{"formula": "non-crystalline InGaZnO4 formed by cooling at 270 kelvin per picosecond", "case": "Ga atom (bonded to 4 O; 3.68 Å from the defect) at an O vacancy holding one H (charge +1; as H on metal; the missing O was bonded to 1 Ga and 3 Zn; nearest metals Ga at 1.8 Å, Zn at 2.1 Å, Zn at 2.3 Å, Zn at 2.8 Å and Zn at 2.9 Å)", "xc": "r²SCAN", "remark": "not checked against measurements; a learned potential made the glass; without the cell's charged background, about 0.2 eV higher per unit of positive charge; with the core hole its sign may differ", "initial-state Ga 1s binding-energy shift (relative to its element's mean in the defect-free film) [eV]": -0.07, "initial-state Ga 1s binding-energy shift (relative to the same atom without the defect) [eV]": -0.03}